When Sr2GaTaO6 (I4/m) is calculated with EV93, the computed min. direct gap is 4.364 eV.

When ZnCu₆Mo (P4/mmm) is calculated with HSE06, the density of electronic states g(E) within roughly 0.2 eV on either side of the Fermi level is 0.426 states/eV per atom, the shear modulus (VRH average) is 42.64 GPa, the polycrystalline Young's modulus (Hill) is 116.1 GPa, the C11 is 165.0 GPa, the C12 is 127.2 GPa and the C13 is 128.7 GPa.

When beta-Si3N4 (P63/m) (+0.5% biaxial strain in the (0001) plane) is calculated with HSE06, the computed min. direct gap is 6.057 eV. Experiment gives unstrained Si3N4 (c (cubic), Fd-3m) a band gap of 4.8 eV.

We ran HISS+SOC on Zn₃SSeTe (Cm) and found that its computed band gap E_g is 2.42 eV.

When Sn₂TiTaC₄ (P3m1) is calculated with PET-OMat-S (machine-learned potential), the lowest zone-center optical phonon frequency (negative if imaginary) is 41.99 cm-1.

When GaInN₂ (Cm) is calculated with MACE-MPA-0 (machine-learned potential), the formation energy is -0.21 eV per atom.

We ran PBEsol on nickel monogermanide (P4/nmm) (-1.5% biaxial strain in the (110) plane) (remark: without LO-TO splitting) and found that its maximum zone-center phonon frequency (no LO-TO splitting) is 308 cm-1.

We ran PET-MAD-S 1.6 (machine-learned potential) on stannite-type copper cadmium tin selenide (+4.5% uniaxial strain along [001], other dimensions held) (remark: without LO-TO splitting) and found that its maximum zone-center phonon frequency (no LO-TO splitting) is 203 cm-1.

We ran HSE06 on SnSi₆C (P3m1) (at 5 GPa) and found that its lowest zone-center optical phonon frequency (negative if imaginary) is 29.04 cm-1.

We ran MEAM (force field) on Pt3Al (Pm-3m) (-3.6% biaxial strain in the (001) plane, other dimensions held) and found that its E(ε) − E(0) is 79.77 meV per atom and its mean biaxial stress (tension positive) is -27.23 GPa.

When SnAl₃Pd₂ (Pn3̄m) is calculated with PBEsol, the formation energy is -0.55 eV per atom.

We ran LDA on Ga₂InAs₂Sb (Cm) and found that its computed band gap E_g is 0.00 eV.

When ScKO₂ (P6₃/mmc) is calculated with HSE06, the computed min. direct gap is 6.028 eV.

We ran PBEsol on Zn₂NbTi (P4/mmm) and found that its density of electronic states g(E) within roughly 0.2 eV on either side of the Fermi level is 0.674 states/eV per atom, its average Fermi velocity is 3.826 10⁵ m/s, its shear modulus (VRH average) is 62.55 GPa, its polycrystalline Young's modulus (Hill) is 163.7 GPa, its C11 is 202.8 GPa and its C12 is 106.6 GPa.

When Ti2NbSi2 (P4/mbm) (-1.5% uniaxial strain along [110]) is calculated with OFR2, the density of electronic states g(E) within roughly 0.2 eV on either side of the Fermi level is 0.469 states/eV per atom, the E(ε) − E(0) is 3.223 meV per atom and the uniaxial tensile stress (negative in compression) is -4.303 GPa.

We ran HISS on Al4P2AsSb (Pmm2) and found that its mean atomic volume is 22.8 Å^3/atom.